DFT results

formula	space group	method	remark	highest Γ-point phonon frequency [cm^-1]
Zr₄RhGa	I422	PBEsol	without LO-TO splitting	249
MnCr₂O₈	P3̄	rVV10	without LO-TO splitting	1009
HgZn₂Se₃	Cc	Stillinger-Weber (force field)	without LO-TO splitting	324
YPSe₄	P1̄	rVV10	without LO-TO splitting	430